Calculated properties

Au2SnSrZn (001) surface (No. 119), terminated by Au over Sr / r²SCAN / workfunction: 3.98 eV
NiAs-type BiMn (10-10) surface, terminated by Bi over 2 Mn / r²SCAN / workfunction: 4.36 eV
CoIrZn6 (Pmm2), (010) surface, ending in CoZn over 2 Zn / r²SCAN / workfunction: 4.74 eV
Sc4AsS2 (Cmcm), (130) surface, ending in ScAs over 2 Sc / r²SCAN / workfunction: 3.14 eV